Simulation summary

| compound | symmetry | case | method | remark | result |
|---|---|---|---|---|---|
| interstitial molecular O2 in amorphous indium zinc oxide (In:Zn = 1:3) | - | at a site beside a void where it rests at charge 0 as a triplet O2 molecule, with O bonded to no metal, and O bonded to no metal, Fermi level at the conduction band minimum, against O2 gas | r²SCAN | a learned potential made the glass; not checked against measurements, and a related check on crystals missed; without dispersion; one site in one model | defect formation energy, q = 0 0.84 eV |
| zirconium phosphide Zr7P4 | C2/m | r2SCAN structure, axes b < c < a | HSE06 + Boltzmann transport with a constant relaxation time | the same calculation in r2SCAN missed its lab check on Hall coefficients for a constant mean free path; the mean Hall coefficient's sign depends on the scattering that is assumed; so anisotropic that a polycrystal's value can lie far from the mean | direction-averaged ordinary low-field Hall coefficient RH at 295 K (negative for electrons) 4.71 ×10⁻¹⁰ m³/C |
| gas-phase dissociative electron attachment e⁻ + PH2(OtBu) → PH2 + OtBu⁻ | - | - | B2GP-PLYP-D3(BJ)//ωB97X-D3(BJ) | not checked against measurements | minimum energy thermochemically required for the reaction at 0 K 1.52 eV |
| amorphous In-Ga-Zn oxide (In:Ga:Zn = 3:1:2) | - | O atom (bonded to 2 In and 1 Ga; 3.23 Å from the defect) at an O vacancy (charge +2; the missing O was bonded to 2 In and 1 Zn; nearest metals Zn at 2.0 Å, In at 2.3 Å, In at 2.6 Å, Ga at 3.2 Å and Zn at 3.3 Å) | r²SCAN | such values missed their lab check; a learned potential made the glass | nuclear quadrupole coupling constant C_Q of ¹⁷O 5.59 MHz; η (EFG) 0.28 |
| cubic Y2O3 | Ia-3 | molybdenum replacing yttrium, on the 8a site with 6 O neighbours at a mean 2.28 Å | r²SCAN | - | Bader charge on Mo for defect charge state q = +3 2.89 e; Bader charge on Mo for defect charge state q = +2 2.61 e; Bader charge on Mo for defect charge state q = +1 2.27 e; Bader charge on Mo for defect charge state q = 0 1.87 e; Bader charge on Mo for defect charge state q = -1 1.46 e |
| isolated neutral S–Sr atom pair | - | lowest electronic state found, relative to the separate atoms | scalar-relativistic r2SCAN | not checked against measurements | pair potential V(r) at r = 1.8 Å 1.990 eV; pair potential V(r) at r = 2 Å -1.874 eV; pair potential V(r) at r = 2.2 Å -3.552 eV |
| amorphous InGaZnO4 with a low mass density of 5.53 g cm⁻³ | - | O atom (neighbours Ga at 1.85 Å (which has 4 O), Ga at 1.87 Å (4 O), In at 2.21 Å (5 O); 2.94 Å from the defect) at an O vacancy (charge 0; the missing O was bonded to 2 In and 1 Ga; nearest metals Ga at 1.8 Å, In at 1.8 Å, In at 2.7 Å, Ga at 2.9 Å and Zn at 3.3 Å) | r²SCAN | such values missed their lab check; a learned potential made the glass | nuclear quadrupole coupling constant C_Q of ¹⁷O 4.82 MHz; η (EFG) 0.69 |
| aluminum oxide Al2O3 | R-3c | corundum-type structure, in tension along [10-10], other stresses relaxed | r²SCAN | - | Cauchy stress at 10.8% tensile strain 29.7 GPa; Cauchy stress at 12.5% tensile strain 28.5 GPa |
| periodic (001) heterostructure of alternating SrTiO3 and CaZrO3 perovskite layers | - | 1 and 1 cation planes in turn, stress-free, space group Pc, pseudocubic axes a ≤ b | PBEsol on r2SCAN+rVV10 geometries | not checked against measurements | average a-axis dynamical effective charge of strontium 2.51 e; mean Sr BEC along b 2.51 e; site-averaged BEC of Sr along c 2.50 e; average a-axis dynamical effective charge of calcium 2.49 e; mean Ca BEC along b 2.49 e; site-averaged BEC of Ca along c 2.47 e |
| gas-phase electron-impact dissociative ionization Mo(OH) + e⁻ → OH⁺ + Mo + 2e⁻ | - | - | B2GP-PLYP-D3(BJ)//ωB97X-D3(BJ) | not checked against measurements | minimum energy thermochemically required for the reaction at 0 K 16.58 eV |
| the reaction Ru(acac)* + O* → Ru(CH3C(O)CHC(CH2)O)* + OH* on Ru(0001) | - | acac: acetylacetonate | harmonic transition-state theory on RPBE//rev-vdW-DF2 | - | log10 of the forward rate coefficient in s⁻¹ per surface site at 200 °C, for unit coverages of the reactants -2.4; log10 of the forward rate coefficient in s⁻¹ per surface site at 300 °C, for unit coverages of the reactants 0.1; log10 of the forward rate coefficient in s⁻¹ per surface site at 400 °C, for unit coverages of the reactants 1.9; 300 °C reverse rate constant per site at unit coverages, log10(k/s⁻¹) 7.3 |
| Al-Zr compound Al3Zr | I4/mmm | vacancy-mediated Al self-diffusion jump, 2.83 Å jump with fractional vector -0.5, -0.5, 0, from the 4c Al site to an equivalent one, D023 structure | r2SCAN + a wind-force scattering model | this method missed its lab check; the calculated sign isn't robust; its sign is often wrong in transition metals | wind effective charge–resistivity product K for current along the hop direction (negative if the atom is pushed with the electrons) -5 micro-ohm cm |
| isolated neutral N–Mg atom pair | - | lowest electronic state found, relative to the separate atoms | scalar-relativistic CCSD(T) | not checked against measurements | pair potential V(r) at r = 1.4 Å 4.193 eV; pair potential V(r) at r = 1.5 Å 2.202 eV; pair potential V(r) at r = 1.6 Å 1.006 eV; pair potential V(r) at r = 1.8 Å -0.029 eV; pair potential V(r) at r = 2 Å -0.441 eV |
| initially clean W(110) with 7.1 Cl atoms added per nm² | - | recoil ejection of Cl from the surface, kick along the outward normal to the Cl atom, which has 3 Cl-W bonds to the surface and is outermost, 0.85 nm² cell at 0 K | r2SCAN molecular dynamics | this method missed its lab check on differences between elements' cohesive energies; the fragment may still share charge with the slab where its flight was stopped | threshold recoil energy 4.16 eV; recoil-threshold to frozen-atom-removal energy ratio 1.03 |
| the aqueous conversion of [TaO(OH)4(H2O)]⁻ (distorted octahedral, singlet) to [Ta(OH)6]⁻ (octahedral, singlet) | - | balanced by liquid water | ωB97M-V/SMD//B3LYP-D4 with no outer waters | not checked against measurements | standard Gibbs energy change (ΔG°, 25 °C) -2.2 kJ mol⁻¹ |
| wurtzite AlN with 25% Zn and 25% Ti on the cation sublattice | - | stress-free, one quasi-random Al24Zn12Ti12N48 cell | LDA | the same calculation in r2SCAN+rVV10 missed its lab check | εxx^∞ (x ⊥ c) 6.38; optical dielectric constant along the c-axis 6.76 |